DFT results

Calculations on NiCoSn8 in C222, No. 21 with DFT (PBEsol) yield an enthalpy of formation of -0.14 eV atom⁻¹.
Calculations on Ti3Ni2Si3Ge in Cm with PET-OMat-S (machine-learned potential) (remark: without LO-TO splitting) yield a highest Γ-point phonon frequency of 479 1/cm.